First-principles data

| formula | space group | case | functional | remark | result |
|---|---|---|---|---|---|
| Cu₂O(100) at a bridging OH coverage of 5.6 nm⁻² (a proxy for the native oxide on Cu) versus amorphous SiO₂ at a surface OH coverage of 4.1 nm⁻² | - | initial uptake of isopropoxodimethylaluminium with no inhibitor, precursor supplied at 10 Pa | transition-state theory on HSE06-D3(BJ)//r2SCAN+rVV10 (no better than guessing on published processes) | r2SCAN+rVV10 missed its lab check on sticking probabilities; first steps on ideal surfaces, not a film's selectivity; one patch of a glass that a learned potential made; the reference surface relaxed to a lower form; the slab has a lower form; this approach missed its lab check on selectivity; uptake on SiO2 may be too high | log10 of the uptake rate on oxidised Cu over that on SiO2 (150 °C) 0.0; log10 of the uptake rate on oxidised Cu over that on SiO2 (250 °C) 0.0; log10 of the uptake rate on oxidised Cu over that on SiO2 (350 °C) 0.0 |
| B segregated at the Σ3 (111)[11̄0] symmetric tilt grain boundary in fcc Ir | - | most stable interstitial site, solute coverage of 1 atom per 0.77 nm² | r²SCAN | this method missed its lab check | segregation energy from an interstitial site in bulk Ir (negative if bound) 0.02 eV |
| solid Ga(dmap)2Cl | - | P1̄ molecular crystal with 2 formula units in the primitive unit cell | rev-vdW-DF2 | this method missed its lab check on differences between like compounds; probably too high, as the crystal has no thermal expansion or disorder | sublimation entropy at 298 K and 1 bar 222 J/(mol K) |
| alpha-quartz silica | - | hydrogen–oxygen complex (Hᵢ–Oᵢ), total spin moment of 1 μB in the 0 charge state and 0 μB in the -1 charge state, with a metastable structure in the -1 charge state | r2SCAN + one-dimensional multiphonon theory with HSE06 coupling | depends on where the coupling is taken; such values missed their lab check badly, and real capture can be far faster | direct multiphonon capture cross-section at 300 K (electron capture at charge 0) 9.1e-22 cm² |
| CH₃CH(CH₃)OH(a) → CH₃CH(CH₃)O(a) + H(a) on the Cu(111) facet | - | - | rev-vdW-DF2 | not checked against measurements | reaction energy (each species adsorbed separately) -0.13 eV |
| amorphous InGaZnO4 | - | Ga atom (bonded to 5 O; to 4 O without the defect; 2.41 Å from the defect) at interstitial H (charge +1; as a hydroxyl; nearest metals Ga at 2.4 Å, In at 2.6 Å, Ga at 2.8 Å, Ga at 2.9 Å and Zn at 3.0 Å) | r²SCAN | not checked against measurements; a learned potential made the glass; includes a lasting rearrangement of the glass; without the cell's charged background, about 0.2 eV higher per unit of positive charge; with the core hole its sign may differ | initial-state Ga 1s binding-energy shift (relative to its element's mean in the defect-free film) 0.28 eV; initial-state Ga 1s binding-energy shift (relative to the same atom without the defect) -0.04 eV |
| Rh(111)/Pca2_1-HfO₂(111)/Rh(111) junction in short circuit | - | MFM stack with abrupt interfaces, single-domain FE of 6 cation layers, FCC rhodium strained to the FE lattice, P counted from nonpolar cubic fluorite | TASK on r2SCAN+rVV10 geometries | not checked against measurements | out-of-plane electric field in the film (negative if it opposes the polarization) 0.7 MV/cm |
| dissociative ionization of gaseous ZrF₂Cl into ZrF₂ + Cl⁺ + 2 e⁻ by electron impact | - | - | ωB97M-V//ωB97X-D3(BJ) | not checked against measurements; a ground state's spin is unsure | thermochemical threshold energy at 0 K 18.39 eV |
| amorphous Si₃N₄ surface with 4.3 NH₂ nm⁻² and 4.3 NH nm⁻² | - | reaction N-H* + Ru(EtCp)2 → N-Ru(EtCp)* + EtCpH (Ru(EtCp)2 = bis(ethylcyclopentadienyl)ruthenium) at a full inhibitor layer of HCOOH (bound by HCOOH + NH2* → CHO2* + NH3; 4.3 per nm²), less one molecule per cell,, 1.16 nm² supercell | optB88-vdW//r2SCAN+rVV10 | not checked against measurements; its edge-sharing tetrahedra may be unusually reactive; one patch of a glass that a learned potential made; the slab has a lower form | reaction energy (from the separated reactants to the adsorbed products) 0.55 eV |
| single interstitial Cu atom in a-Si₄O₅N₂ | - | ensemble mean over amorphous models, lowest-energy site in each | DD-PBE0 on r2SCAN geometries | not checked against measurements; a learned potential made the glass | transition level above valence band (+2/+1) 1.46 eV |
| gas-phase reaction Cu(hfac)(cod) → Cu(hfac) + cod | - | cod: 1,5-cyclooctadiene, hfac: hexafluoroacetylacetonate | a collision-limit estimate on ωB97M(2)//PBE0-D3(BJ) with Lindemann falloff | not checked against measurements | log10 of an upper bound on the rate constant in s⁻¹ (300 °C, in 100 Pa of N2) 1.1 |
| gaseous Ir(OH)3⁺ | - | doublet, cation of: trihydroxoiridium | ωB97X-D3(BJ) | - | zero-point energy 1.161 eV; lowest harmonic wavenumber 159 cm-1; highest harmonic wavenumber 3725 cm-1 |
| polar orthorhombic (Pca21) Hf0.5Zr0.5O2 with S on 6.25% of the anion sites | - | cell and ions relaxed to zero stress, single Hf₁₆Zr₁₆O₆₀S₄ SQS cell | r2SCAN+rVV10 | - | mean Born effective charge of Hf 5.24 e; mean Born effective charge of Zr 5.33 e; mean Born effective charge of O -2.69 e; mean Born effective charge of S -1.98 e |
| amorphous multicomponent oxide with In, Ga and Zn cations in a mole ratio of 1:1:4 | - | O atom (bonded to 1 In, 1 Ga and 2 Zn; 2.78 Å from the defect) at an O vacancy (charge +2; the missing O was bonded to 1 In and 3 Zn; nearest metals In at 2.0 Å, Zn at 2.4 Å, Zn at 2.4 Å, Zn at 2.5 Å and Zn at 3.1 Å) | HSE06 on r2SCAN geometries | such values missed their lab check; a learned potential made the glass | quadrupole coupling C_Q of ¹⁷O 3.64 MHz |
| gas-phase DEA reaction ScOCl + e⁻ → ScCl + O⁻ | - | - | r2SCAN-D4//ωB97X-D3(BJ) | not checked against measurements; a ground state's spin is unsure | thermochemical threshold energy at 0 K 5.76 eV |
| Al₂La | No. 227 | lanthanum vacancy (V_La) | r2SCAN + transition-state theory with r2SCAN vibrations | this method missed its lab check on diffusion in compounds | log10 of the defect's own diffusion coefficient in cm²/s at 300 °C -8.5 |
| MoF6 adsorbed on W(110), with half a layer of O in threefold hollows (2×1) | - | coverage 0.88 per nm², intact | r2SCAN+rVV10 | at best metastable, as a reacted form is lower in r2SCAN+rVV10 | deformation energy of the surface 0.29 eV; deformation energy of the adsorbate 1.45 eV; interaction energy of the deformed adsorbate and surface -3.57 eV; nonlocal dispersion term of the adsorption energy -0.43 eV |
| amorphous multicomponent oxide with In, Ga and Zn cations in a mole ratio of 10:1:1 | - | O atom (neighbours Zn at 2.00 Å (which has 4 O), Zn at 2.08 Å (5 O), In at 2.11 Å (4 O), In at 2.15 Å (4 O); 2.41 Å from the defect) at an O vacancy holding one H (charge +1; as H on metal; the missing O was bonded to 4 In; nearest metals In at 2.2 Å, In at 2.2 Å, In at 2.5 Å, In at 3.1 Å and Zn at 3.4 Å) | HSE06 on r2SCAN geometries | such values missed their lab check; a learned potential made the glass | quadrupole coupling C_Q of ¹⁷O 2.23 MHz; field-gradient asymmetry η 0.49 |
| NH3 adsorbed on Ru(0001) precovered with 1.3 chd per nm² | - | 1.59 nm² cell, chd: 1,3-cyclohexadiene | rev-vdW-DF2 | this method missed its lab check on clean surfaces; the search may have missed a lower arrangement of the layer; the clean surface's cell may differ in width | change in adsorption energy from the clean surface (positive if weaker) 0.19 eV |
| amorphous HfO2 with 6.7 OH per nm² | - | reaction C6H15OSi* + H* → C6H16OSi at a full inhibitor layer of butyl(dimethylamino)dimethylsilane (bound by SiMe2(nBu)(NMe2) + H* → SiC6H15* + C2H7N; 2.5 per nm²), 1.19 nm² cell | transition-state theory on r2SCAN+rVV10 | this method missed its lab check on layers' densities and losses; crowded by its periodic images; one patch of a glass that a learned potential made | Arrhenius activation energy of the forward reaction (250 °C) 0.38 eV; log10 of the prefactor of the forward reaction in s⁻¹ (250 °C) 13.3; log10 of the rate constant of the forward reaction in s⁻¹ (250 °C) 9.7; log10 of the reverse rate constant in s⁻¹ (250 °C) 11.9 |
| AlH2(acac) adsorbed on Al-terminated RuAl(100) | - | acac: acetylacetonate | rev-vdW-DF2 | - | longest Al-O bond length within the adsorbate 1.92 Å; longest C-O bond length within the adsorbate 1.50 Å; longest Al-H bond length within the adsorbate 1.79 Å |
| InAs (F-43m) with Te on 6.25% of the As sites (1.1×10²¹ cm⁻³) | - | periodic array of neutral dopants, at the undoped r2SCAN+rVV10 lattice, no spin-orbit coupling | r²SCAN | not checked against measurements | number of free electrons per dopant 1 |
| bare TiN(100) | - | reaction Mo(cht)(CO)3 → C10H7MoO3* + H* (by C-H scission, on the surface's metal atoms; Mo(cht)(CO)3 = tricarbonyl(cycloheptatriene)molybdenum) at a full inhibitor layer of acetic acid (bound by AcOH → C2H3O2* + ½ H2; 5.6 per nm²), less one molecule per cell,, 1.78 nm² cell, gas at 10 Pa | transition-state theory on r2SCAN+rVV10 | not checked against measurements; assumes that the H is carried off; with estimated vibrations | log10 of the net rate per site in s⁻¹, ignoring competing reactions (150 °C) -16.4; log10 of the net rate per site in s⁻¹, ignoring competing reactions (250 °C) -13.9; log10 of the net rate per site in s⁻¹, ignoring competing reactions (350 °C) -12.2 |
| gaseous IrO2(OH)2⁻ | - | singlet, anion of: dihydroxodioxoiridium | ωB97X-D3(BJ) | - | Hirshfeld charge on the Ir atom 0.38 e; Hirshfeld charge on each lone O on the central Ir -0.34 e; Hirshfeld charge on each hydroxo ligand -0.35 e |